Calculated properties

Task: estimate the r2SCAN+rVV10 result for TlCrSnS4 (Pm, No. 6).
Answer: shear modulus 23 GPa and Young's modulus 58 GPa

Task: estimate the r²SCAN result for SrIrO3 (R-3, No. 148).
Answer: shear modulus 34 GPa and Young's modulus 94 GPa

Q: What does GGA-PBEsol give for Y2AlSi (Amm2, No. 38)?
A: The shear modulus is 54 GPa and the Young's modulus is 133 GPa.

Q: What does r²SCAN give for MoRe (Pm-3m)?
A: The shear modulus is 142 GPa and the Young's modulus is 371 GPa.

Q: What does GGA-PBEsol give for CdZr4N6 (C2/m, No. 12)?
A: The shear modulus is 100 GPa and the Young's modulus is 252 GPa.

Task: estimate the r2SCAN+U result for Ni4VO5 (I4/m, No. 87).
Answer: shear modulus 103 GPa and Young's modulus 264 GPa

Q: What does r2SCAN+rVV10 give for InSn4Sb7 (P3m1, No. 156)?
A: The shear modulus is 13 GPa and the Young's modulus is 33 GPa.

Q: What does r2SCAN+rVV10 give for MgAuSb (F-43m, No. 216)?
A: The shear modulus is 29 GPa and the Young's modulus is 77 GPa.

Q: What does r2SCAN+rVV10 give for TlCuHfTe3 (Cmcm, No. 63)?
A: The shear modulus is 21 GPa and the Young's modulus is 53 GPa.

Q: What does r²SCAN give for Bi6RuO12 (P-1, No. 2)?
A: The shear modulus is 25 GPa and the Young's modulus is 69 GPa.

Q: What does r2SCAN+rVV10 give for ScIn3Ti2Se10 (C2/m, No. 12)?
A: The shear modulus is 23 GPa and the Young's modulus is 59 GPa.

Q: What does r²SCAN give for Fe3Co2 (I4/mmm, No. 139)?
A: The shear modulus is 107 GPa and the Young's modulus is 272 GPa.